Calculations on tetragonal IrRh (P4/mmm) (ε_biax = -1.5% in the (001) plane) with DFT (PBE) yield a DOS near EF (about ±0.2 eV) of 1.143 states/eV per atom, an average band velocity magnitude at EF of 5.977 10⁵ m/s, a strain energy of 11.72 meV per atom and a direction-averaged in-plane stress σip (positive for tension) of -8.852 GPa.

Calculations on trigonal MoZr2N3 (P-3m1) with PBE+rVV10L yield a mean atomic volume of 11.4 A^3/atom.

With DFT (PBEsol), we obtain for cubic LaC6 (Pm-3m) a mean atomic volume of 9.5 A^3/atom.

Calculations on trigonal ordered In0.5Ga0.5S0.25Se0.75 (P3m1) with r2SCAN meta-GGA yield a calculated Eg of 1.07 eV.

With GW (G0W0@PBE), we obtain for Ga2SeS (P-6m2) a calculated direct gap Eg,dir of 2.014 eV.

Calculations on tetragonal ordered Zr0.25Hf0.75O2 (P-4m2) with DFT (PBE) yield a calculated Eg of 4.15 eV.

With DFT (PBEsol), we obtain for tetragonal SrBeTiPb2 (P4/nmm) (ε_biax = +0.75% in the (001) plane) a spin polarisation near the Fermi level of -8.22 %.

Calculations on trigonal Ga3PAsSb (P3m1) with DFT (PBE) yield a mean atomic volume of 25.3 A^3/atom.

With DFT (PBEsol), we obtain for zinc-blende FeN (F-43m) (+1.6% uniaxial strain along [110]) (remark: without LO-TO splitting) an ω_max(Γ) of 649 1/cm.

Calculations on Cd2MnO4 (I41/acd) with PBE+U yield a largest on-site spin moment of 3.140 μB.

With DFT (PBEsol), we obtain for Os4HgPb (P-6m2) a calculated Eg of 0.00 eV.

With DFT (PBE), we obtain for SnGe (R-3m) a DOS near EF (about ±0.2 eV) of 0.193 states/eV per atom.

Calculations on chalcopyrite MgSiAs2 (I-42d) with WC yield a bulk modulus B of 61 GPa.

With DFT-LDA, we obtain for tetragonal FePt2Ni (P4/mmm) ([100]–[001] shear strain: +0.75%) a total magnetic moment per atom of 1.14 μB per atom.

With DFT (PBE), we obtain for a 2D slab of TiSnSe4 a unit cell dimension a of 3.643 angstrom, a unit-cell parameter b of 6.631 angstrom, a mean nearest-neighbour (NN) spacing of 2.615 angstrom, a thickness excluding van der Waals radii of 3.156 angstrom, a shortest Sn–X distance (X in the first shell) of 2.717 angstrom and a longest Sn bond length in the first coordination shell of 2.770 angstrom.

Calculations on rhombohedral Pb2Zr7O16 (R-3) with MACE-MPA-0 (machine-learned potential) yield a mean atomic volume of 13.3 A^3/atom.

Calculations on trigonal CaBe2As2 (P-3m1) (uniaxial strain ∥ [0001]: -2%) with DFT (PBEsol) yield a wavenumber of the lowest-lying optical phonon at the Brillouin zone centre (negative if imaginary) of 87.78 1/cm.

Calculations on tetragonal ordered SrZr0.5Ti0.5O3 (P4mm) with HSE06 hybrid DFT yield a calculated direct gap Eg,dir of 3.896 eV.

Calculations on orthorhombic Ni3Ag3Sn2 (Pmm2) (ε_biax = -0.5% in the (010) plane) with DFT (PBEsol) yield a DOS near EF (about ±0.2 eV) of 0.596 states/eV per atom, a strain energy of 0.368 meV per atom and a direction-averaged in-plane stress σip (positive for tension) of -0.773 GPa.

Calculations on B2 HfCo (Pm-3m) with DFT-LDA (remark: not the ground state) yield an elastic modulus C44 of 53.46 GPa, a Voigt-Reuss-Hill Poisson ratio ν_VRH of 0.380, an aggregate compressional wave velocity VP of 4.408 km/s, a transverse wave speed cT in a polycrystalline solid of 1.941 km/s and a Debye temperature from elastic wave velocities of 266.9 K.

With r2SCAN meta-GGA, we obtain for cubic ordered PbZr0.5Ti0.5O3 (Fm-3m) a hole effective mass mh* harmonically averaged over directions of 0.479 m0.

With DFT (PBEsol), we obtain for rhombohedral FePd (R-3m) a DOS near EF (about ±0.2 eV) of 0.849 states/eV per atom, an average band velocity magnitude at EF of 3.847 10⁵ m/s, a spin polarisation near the Fermi level of -67.20 % and a largest on-site spin moment of 2.848 μB. Experiment gives FePd (P4/mmm) an ordered moment of 2.9 μB (for Fe, neutron diffraction).

Calculations on a sheet of BiInS3 with DFT-LDA yield a CBM depth below vacuum of 5.09 eV.

Calculations on tetragonal Mg2SrSn2S5 (I4/mmm) with SevenNet-0 (machine-learned potential) yield a wavenumber of the lowest-lying optical phonon at the Brillouin zone centre (negative if imaginary) of -77.51 1/cm.

With DFT (PBEsol), we obtain for hexagonal HfSi2 (P6/mmm) a DOS near EF (about ±0.2 eV) of 0.529 states/eV per atom, an average band velocity magnitude at EF of 7.514 10⁵ m/s and an energy relative to the Cmcm phase of 416.0 meV per atom.

With WC, we obtain for a 2D slab of WSe2 (+1% equibiaxial in-plane strain) a calculated Eg of 1.41 eV.

With HSE06 hybrid DFT, we obtain for AlYO3 (P3m1) a calculated direct gap Eg,dir of 4.421 eV.

With PET-OMat-S+D3(BJ) (machine-learned potential), we obtain for rhombohedral ordered InSe0.5S0.5 (R3m) (uniaxial strain ∥ [0001]: -1.5%) a strain energy of 0.514 meV per atom and a stress along the uniaxial loading direction (positive for tension) of -0.472 GPa.

With HSE06@PBE, we obtain for orthorhombic La2YAl3O9 (Cmmm) (ε_biax = +3.6% in the (001) plane, all other strains zero) a calculated direct gap Eg,dir of 4.937 eV.

Calculations on AgCuAl (Imm2) (at 3 GPa) with MACE-MPA-0 (machine-learned potential) (remark: doubtful) yield a mean atomic volume of 14.3 A^3/atom.

With r2SCAN+D3(BJ), we obtain for β-BiI (ε_biax = +1.2% in the (100) plane) (remark: doubtful) a hole effective mass mh* harmonically averaged over directions of 0.444 m0.

With MACE-MPA-0 (machine-learned potential), we obtain for In6AlGaP8 (Amm2) a formation enthalpy of -0.02 eV per atom.